DFT results

formula  space group  system  functional  remark  specific surface energy [J/m^2]
triclinic SrCeGd11Cu3O24(10-1) surface  #1  -  r2SCAN meta-GGA  may be polar  1.1
triclinic Cs2La6Ge5Se7(001) surface  #1  -  r2SCAN meta-GGA  -  0.2
triclinic KAg3Ru2(SO4)6(001) surface  #2  -  r2SCAN meta-GGA  perhaps lowered by a distortion  0.3
hexagonal Ba3Ta6Si4O26(20-21) surface  #189  -  r2SCAN meta-GGA  may be polar  1.6
orthorhombic TaW3B4(111) surface  #25  -  r2SCAN meta-GGA  -  2.6
tetragonal Ba4As2Te(321) surface  #122  -  r2SCAN meta-GGA  -  0.5
NaSrAs  P-62m  (10-11) surface  r2SCAN meta-GGA  -  0.7
cubic TlCu4Au3O12(100) surface  #204  -  r2SCAN meta-GGA  -  1.6
tetragonal In3Te2Se(310) surface  #139  -  r²SCAN+rVV10  -  0.4
Al4GeC4  Pnnm  (101) surface  r2SCAN meta-GGA  -  1.9
tetragonal TlSe2(213) surface  #140  -  r2SCAN meta-GGA  -  0.2
monoclinic Li2Hf6Os5Cu2Sb6(001) surface  #5  -  r2SCAN meta-GGA  -  1.6
NiIrGe2  Pmn21  (001) surface, no spin  r²SCAN+rVV10  -  2.0
orthorhombic Na5WSbSe8(010) surface  #30  -  r²SCAN+rVV10  -  0.3
tetragonal MnAlSi(110) surface  #129  -  r2SCAN meta-GGA  -  1.6
CsLa2SbTe2  P-3m1  (01-13) surface  r²SCAN+rVV10  -  0.5
orthorhombic BiSbSe2S2(130) surface  #36  -  r²SCAN+rVV10  -  0.4
cubic Tm(111) surface  #225  -  r2SCAN meta-GGA  -  1.1
orthorhombic SrCu2O3(101) surface  #65  -  r²SCAN+U  -  1.0
hexagonal HfTiC(10-10) surface  #194  -  DFT (PBEsol)  -  2.2
Sr2CoTaO6  Fm-3m  (100) surface, no spin  r2SCAN meta-GGA  -  1.4
Ti4WGe3  I4/mcm  (001) surface  r2SCAN meta-GGA  -  2.0
monoclinic ZrSb2O7(110) surface  #15  another cut  r2SCAN meta-GGA  -  1.3
orthorhombic TmZrGe4(100) surface  #38  -  r2SCAN meta-GGA  -  1.2